First-principles data

SrCa2As2 (P-3m1), +2.4% biaxial strain in the (0001) plane by mBEEF -> energy relative to the unstrained structure 8.268 meV per atom, average in-plane stress (σ_xx + σ_yy)/2 (tensile > 0) 1.712 GPa